Simulation summary

crystal & space group & system & theory & remark & result \\
\hline
amorphous Ga-Zn oxide (Ga:Zn = 1:2) & - & O atom (bonded to 4 Zn; 3.14 Å from the defect) at interstitial H (charge -1; as H on metal; nearest metals Zn at 1.6 Å, Ga at 2.9 Å, Zn at 3.0 Å, Zn at 3.2 Å and Ga at 3.4 Å) & r²SCAN & not checked against measurements; a learned potential made the glass; usually not the lowest form at this charge; without the cell's charged background, about 0.2 eV higher per unit of positive charge; with the core hole its sign may differ & initial-state O 1s binding-energy shift (relative to its element's mean in the defect-free film) -0.18 eV; initial-state O 1s binding-energy shift (relative to the same atom without the defect) -0.12 eV \\
diamond cubic Si & Fd3̄m & S–Au defect pair (SSi–AuSi), spin state with total moment 1 μB for defect charge 0 and 0 μB for defect charge -1 & HISS & such values missed their lab check & relaxation energy (charge 0, from the geometry of charge -1) 0.16 eV; Huang Rhys factor (charge 0, from the geometry of charge -1) 9.4; effective phonon energy (charge 0, along the 0/-1 configuration coordinate) 17 meV; relaxation energy (charge -1, from the geometry of charge 0) 0.14 eV; Huang Rhys factor (charge -1, from the geometry of charge 0) 8.8; effective phonon energy (charge -1, along the 0/-1 configuration coordinate) 16 meV \\
Se substituted for the threefold-coordinated N of a dangling bond backed by three Ga, near the interface of SiO₂ with the polar faces of Al₀.₂₅Ga₀.₇₅N & - & depth 1.1 Å in the Al₀.₂₅Ga₀.₇₅N, N-polar (0001̄) face against SiO₂, interface 2 & HSE & one site in one model; the defect moves or rebonds away from this site & net spin moment (charge state +1) 1 μB; length of the Se atom's shortest bond, to O (charge state +1) 2.165 Å; intrinsic atomic orbital (IAO) charge of the Se atom (charge state +1) 0.20 e; largest Hirshfeld spin of one atom, on O (charge state +1) 0.46 μB \\
MgO & Fm-3m & Ga on Mg's site next to a vacancy of Mg, charge -1, atom: O with 5 Mg at 1.98 to 2.05 Å, 2.2 Å from the defect & HSE06 ΔSCF on r²SCAN geometries & such values missed their lab check & core-level O 1s binding-energy shift (relative to the perfect crystal) -1.12 eV \\
a-In–Ga–Zn–O with cation ratio In:Ga:Zn = 2:1:3 & - & O atom (neighbours Zn at 1.90 Å (which has 4 O), Zn at 1.95 Å (4 O), Zn at 1.96 Å (4 O), In at 2.16 Å (6 O); 2.7 Å from the defect) at an O vacancy holding one H (charge -1; as H on metal; the missing O was bonded to 2 In, 1 Ga and 1 Zn; nearest metals In at 1.8 Å, In at 2.2 Å, Ga at 2.4 Å, Zn at 2.8 Å and Zn at 3.4 Å) & HSE06 on r²SCAN geometries & such values missed their lab check; a learned potential made the glass; it may ionize in a larger cell; metals trap two of the electrons, and in HSE06 such forms are almost never as stable as charge +1; includes a lasting rearrangement of the glass & quadrupole coupling C_Q of ¹⁷O 1.58 MHz; field-gradient asymmetry η 0.38 \\
zinc blende ZnO with Li on 25% of the cation sites and Ga on 25% of the cation sites & - & stress-free, one quasi-random Zn24Li12Ga12O48 cell & LDA & not checked against measurements & energy relative to the wurtzite phase 12.1 meV per formula unit \\
Si substituting for Ni at the coincidence interface of NiAl(110) with Si-terminated 3C-SiC(111) & - & one solute atom per 1.16 nm², matched at 10:14 surface cells, rotated by 10.9°, SiC strained by 1.4% and -0.6% & RPBE & the same calculation in r2SCAN missed its lab check; an idealized interface, with no sites tried inside the SiC; includes a transfer of charge that parted faces wouldn't have & Rice-Wang change in the work of separation per solute atom (negative if embrittling) (solute on the SiC fracture surface) -1.18 eV \\
a Ge dangling bond (backed by three O) with added H near the interface of GeO2 on Ge(111) & - & 5.9 Å into the amorphous GeO2 from interface 2 & r²SCAN & one site in one model; shallow levels aren't counted; a lower structure may be missing & stable charge across the gap of Ge 0.00 e \\
wurtzite-type ZnO with sodium substituted on 4.17% and indium on 4.17% of the cation sites & - & zero stress, single Zn₄₄Na₂In₂O₄₈ SQS, homogeneous polarization switching via the nonpolar h-BN-like phase & r²SCAN & not checked against measurements & switching barrier 95.9 meV per formula unit; energy of the reversed state relative to the start, with the dopants left in place 3.2 meV per formula unit; spontaneous polarization (half the charge switched along c) 82.3 μC/cm² \\
hydroxylated monoclinic HfO₂(1̄11) surface (2.3 terminal OH/nm², 2.3 bridging OH/nm²) & - & O atom (in C4H13N2OSn; bonded to H and Sn, and to Hf of the surface) of the adsorbed product of the step O-Sn(NMe2)3* + H2O → O-Sn(NMe2)2(OH)* + HNMe2 (earlier: Sn(NMe2)4 binds at O-H and loses NMe2 as HNMe2), adsorbate coverage of 0.76 per nm² & PBEsol ΔSCF on r²SCAN+rVV10 geometries & its lab check passed, but had no case like this; the product may have lower forms & core-level O 1s binding energy (from the vacuum level of the adsorbate-free surface, calibrated to one measured line) 537.37 eV; core-level O 1s binding-energy shift (relative to the substrate's own line) 2.03 eV \\
breaking of the Si-Si bond in Si(OH)₃-SiH₂PH₂ by OH⁻ in water (P-doped silicon modelled as a cluster) & - & microsolvated by 3 extra waters, 1 mol/L etchant, associative route & ωB97M-V/SMD//B3LYP-D4 & this method missed its lab check; in ωB97M-V/SMD it lies below a neighboring minimum, so is no barrier from that side & Gibbs energy of the second transition state relative to the separated reactants (Si-Si breaks, 25 °C) 11.9 kJ/mol \\
gas-phase DEA channel MgCl(NiPr₂) + e⁻ → MgCl + NiPr₂⁻ & - & - & B2GP-PLYP-D3(BJ)//ωB97X-D3(BJ) & not checked against measurements & thermochemical threshold energy at 0 K 2.34 eV \\
zinc blende InP & F4̄3m & S–Cd defect pair (SP–CdIn), most favourable atomic arrangement for each defect charge & HSE & - & change in formation energy at a hydrostatic volume change of -1.5% (charge 0) 4 meV; change in formation energy at a hydrostatic volume change of +1.5% (charge 0) -6 meV; change in formation energy at -2% biaxial strain in the (001) plane in the most favourable orientation (charge 0) -3 meV; change in formation energy at +2% biaxial strain in the (001) plane in the most favourable orientation (charge 0) -15 meV; change in formation energy at -1% strain under uniaxial stress along [110] in the most favourable orientation (charge 0) 0 meV; change in formation energy at +1% strain under uniaxial stress along [110] in the most favourable orientation (charge 0) -3 meV \\
amorphous SiO₂ surface model (OH coverage = 4.1 nm⁻²) & - & band of the bend of CH bonded to two C and Hf (the 2nd highest in wavenumber of 6 such; one mode per cell) at the reacting site after the step O-H* + (O)2Hf(C5H5)(NMe2)* → (O)3Hf(C5H5)* + HNMe2 (earlier: HfCp(NMe2)3 binds at O-H and loses NMe2 as HNMe2, then the grafted group loses NMe2 as HNMe2 to another O-H), 1.5 nm² surface cell & rev-vdW-DF2 & such values missed their lab check in r2SCAN+rVV10; one small patch, and a learned potential made the glass; the product may have lower forms & harmonic wavenumber 1243 cm-1 \\
a-In–Ga–Zn–O with cation ratio In:Ga:Zn = 3:1:2 & - & In atom (with a share of the trapped electrons; neighbours O at 2.12, 2.22 and 2.26 Å; nearest metal Zn at 3.05 Å; 1.47 Å from the defect) at an O vacancy with one H 2.8 Å away (charge -1; as H on metal; the missing O was bonded to 2 In, 1 Ga and 1 Zn; the metals nearest to the vacant site are In at 1.5 Å, In at 2.1 Å, Zn at 2.2 Å, Ga at 2.2 Å and Ga at 3.4 Å) & HSE06 on r²SCAN geometries & such values missed their lab check, which had only other elements; a learned potential made the glass; metals trap two of the electrons, and in HSE06 such forms are almost never as stable as charge +1 & quadrupole coupling C_Q of ¹¹⁵In -314 MHz; field-gradient asymmetry η 0.51 \\
clean bixbyite In₂O₃(111) surface & - & surface In atom (bonded to 5 O, and to Cl of the adsorbate; 1.3 Å below the adsorbate-free surface's top heavy atom) beside intact adsorbed MoO2Cl2, adsorbate coverage of 0.56 per nm² & HSE06 ΔSCF on r²SCAN+rVV10 geometries & its lab check passed, but had no case like this; at best metastable, as a reacted form is lower & core-level In 3d5/2 binding-energy shift (relative to the substrate's own line) 0.55 eV \\
pristine anatase TiO₂(101) & - & ordered monolayer of the alcohol C10H5F17O (R-OH → RO* + H*, R = 1H,1H,2H,2H-perfluorodecyl, H* on a surface anion), 2.58 molecules/nm², 1 per cell & optB88-vdW on rev-vdW-DF2 geometries & this kind of calculation missed its lab check; such changes were mostly too negative; protons moved, so the layer isn't quite the equation's product & change in work function on coating (the step in the vacuum level, with no band bending) -0.94 eV \\
adsorbate-free rutile-type SnO₂(110) & - & ordered monolayer of the carboxylic acid C5H10O2 (R-COOH → RCOO* + H*, R = butyl, H* on a surface anion), 3.11 molecules/nm², 2 per cell & r²SCAN+rVV10 on rev-vdW-DF2 geometries & this kind of calculation missed its lab check; sensitive to the slab's thickness; such changes were mostly too negative & change in work function on coating (the step in the vacuum level, with no band bending) -1.82 eV \\
ZrHfO₄ & Pc & vacancy–W defect pair (VHf–WHf), polar orthorhombic phase, Hf and Zr in alternate (001) planes, charge -3, spin 1/2, about C1 symmetry, nucleus: Zr with 7 O at 2.04 to 2.27 Å, 3.49 Å from the atom with the most spin & DD-PBE0 on HSE06 geometries & hardly checked against measurements for such a metal; the isotropic part is numerically unsure by about 3 MHz; the isotropic part lacks core polarization & isotropic ⁹¹Zr hyperfine coupling a -6.06 MHz \\
splitting of SiH₃SiH₂* into SiH₃* and SiH₂* on the (010) face of NiSi terminated by nickel and silicon (b the shortest axis, c the longest) & - & - & harmonic transition-state theory on optB88-vdW//rev-vdW-DF2 & the same calculation in rev-vdW-DF2 missed its lab check on barriers; further bonds break past the saddle & log10 of the forward rate constant in s⁻¹ (200 °C) 9.8; log10 of the forward rate constant in s⁻¹ (300 °C) 10.4; log10 of the forward rate constant in s⁻¹ (400 °C) 10.7 \\
aqueous cleavage of the Si-H bond of Si(OH)-H on an edge of a ten-atom cage cut from silicon and capped with H, as on a (100) face (a cluster model of silicon) by HF with H3O⁺ & - & associative reaction path, 1 M etchant as a preformed complex, 3 added explicit waters & r²SCAN-D4/SMD//B3LYP-D4 & this method missed its lab check; the change with temperature is unreliable & log10 of the Eyring rate per bond in s⁻¹ (80 °C, 1 mol/L of preassociated etchant) 2.2 \\
polar orthorhombic (Pca21) ZrO2 with Nd on 6.25% of the cation sites and compensating vacancies on 1.56% of the O sites & - & (111) film at +2% biaxial strain, one quasi-random Zr30Nd2O63 cell, uniform polarization reversal with oxygen crossing the cation planes, through Pbcm & HSE06 on r²SCAN+rVV10 geometries & not checked against measurements & switching barrier 165.8 meV per formula unit \\
beta-Ga₂O₃ & C2/m & W-for-Ga substitution (WGa), charge +1, spin 1, on the Ga site with 6 O at a mean 2.00 Å, about C1 symmetry, nucleus: O with 2 Ga at 1.84 to 1.95 Å and 1 W at 2.04 Å, 2.04 Å from the atom with the most spin & HSE & - & principal ¹⁷O hyperfine value (smallest in size) -1.05 MHz; principal ¹⁷O hyperfine value (middle in size) 5.41 MHz; principal ¹⁷O hyperfine value (largest in size) -9.36 MHz; core-polarization part of the isotropic ¹⁷O hyperfine coupling 3.40 MHz \\
rutile TiO2 with 1 Lu for Ti and 1 F for O in 16 formula units & - & lowest arrangement found, stress-free, space group Cm, the ideal rutile cell's axes a ≤ b & GGA-PBEsol & the same calculation in r2SCAN+rVV10 missed its lab check; the rutile cell can't hold a distortion that may lower it; the cell is polar, so this may be a frozen ferroelectric's response; undoped rutile TiO2 comes out much too soft & soft-mode frequency along a 30 cm-1; soft-mode frequency along b 30 cm-1; soft-mode frequency along c 22 cm-1; soft-mode share of the ionic permittivity along a 0.15; soft-mode share of the ionic permittivity along b 0.15; soft-mode share of the ionic permittivity along c 0.88 \\
bare (111)-oriented nickel surface & - & ordered monolayer of the sulfonic acid C8H18O3S (R-SO3H → RSO3* + ½ H2, R = octyl), 3.21 molecules/nm², 1 per cell & r²SCAN+rVV10 on rev-vdW-DF2 geometries & not checked against measurements & reaction energy per molecule (from the uncoated surface and the gas, negative if favourable) -2.07 eV; work function of the uncoated surface 5.01 eV \\
MoSi₂ & P6₂22 & C40-type, sheared along [011̄0] on the (0001) plane, remaining stresses relaxed to zero & RPBE & treated as a metal, though r2SCAN gives it a small gap & true shear stress (at 1.4% shear strain) 1.94 GPa; true shear stress (at 3.5% shear strain) 4.84 GPa; true shear stress (at 7% shear strain) 9.58 GPa; true shear stress (at 10.5% shear strain) 14.1 GPa; true shear stress (at 14% shear strain) 18.1 GPa; true shear stress (at 17.5% shear strain) 21.5 GPa \\
reaction Ni(iPr-amd)2* → Ni(iPr-amd)* + iPr-amd* on Al/Ni-terminated NiAl(110) precovered with 1.8 CH3CH(CH2)CH3 per nm² & - & 1.64 nm² cell, iPr-amd: N,N'-diisopropylacetamidinate & harmonic transition-state theory on r²SCAN+rVV10//rev-vdW-DF2 & the same calculation in rev-vdW-DF2 missed its lab check on clean surfaces' barriers; the barrier may be far too high, as the path may not begin at the reactant's lowest pose; the surface itself rearranges; the layer rearranges into a higher form than its reference, and a lower one may exist; may be too fast, as any rise to the separated fragments isn't counted & log10 of the forward rate constant in s⁻¹ (200 °C) -3.5; log10 of the forward rate constant in s⁻¹ (300 °C) -0.7; log10 of the forward rate constant in s⁻¹ (400 °C) 1.3 \\
4H-SiC & - & Si–Mg defect pair (SiC–MgSi), 4H polytype, charge 0, on the Si site with 4 C at 1.88 to 1.89 Å and the C site with 4 Si at 1.89 Å, atom: Mg with 4 C at 2.02 to 2.25 Å and 4 Si at 2.44 to 2.55 Å, part of the defect & r²SCAN ΔSCF & such values missed their lab check, which had only other elements; the frozen core may make Mg's shifts 10 to 20% too large & core-level Mg 2p binding-energy shift (relative to Mg on Si's site at charge -2) 1.48 eV; initial-state part of the Mg 2p shift (relative to Mg on Si's site at charge -2) 1.63 eV; final-state (screening) part of the Mg 2p shift (relative to Mg on Si's site at charge -2) -0.15 eV \\
cubic diamond (C) & - & substitutional Pd dopant (PdC), charge -2, spin 1, about C3v symmetry, nucleus: C with 4 C at 1.54 to 1.57 Å, 2.91 Å from the atom with the most spin, mean of 6 alike & HSE & - & principal ¹³C hyperfine value (smallest in size) 5.51 MHz; principal ¹³C hyperfine value (middle in size) 5.89 MHz; principal ¹³C hyperfine value (largest in size) 7.53 MHz; core-polarization part of the isotropic ¹³C hyperfine coupling -0.43 MHz \\
non-crystalline In-Ga oxide of metal composition In:Ga = 2:1 & - & Ga atom (bonded to 4 O at 1.83 to 1.93 Å), melt-quench model no. 6, without defects & r²SCAN & such values missed their lab check; a learned potential made the glass & quadrupole coupling C_Q of ⁷¹Ga 27.4 MHz; field-gradient asymmetry η 0.32 \\
WCl₂F₃ + HF → WClF₄ + HCl (gas-phase protonolysis) & - & - & ωB97X-D3(BJ) & - & reaction entropy at 298 K and 1 bar -1.3 J/(mol K); zero-point contribution to the reaction enthalpy -4.5 kJ/mol \\
TiN(111)/o-Hf₀.₅Zr₀.₅O₂/TiN(111) capacitor with 5.6 excess O atoms/nm² & - & Ti atom (bonded to 2 N at 2.11 Å, 3 O at 2.15 to 2.25 Å and 1 Ti at 2.89 Å; 2.0 Å from the defect's centre; in the electrode's outer plane that the polarization points towards) at an N vacancy (1.1 Å into the electrode from the electrode's outer plane that the polarization points towards) in a stack & LAK ΔSCF on r²SCAN geometries & atoms' shifts narrowly missed their lab check; one small model of the interface; the oxide has a head-to-head domain wall & core-level Ti 2p3/2 binding energy (from the Fermi level, calibrated to one measured line) 454.48 eV; core-level Ti 2p binding-energy shift (relative to the mean line inside the electrode without the defect) -0.54 eV \\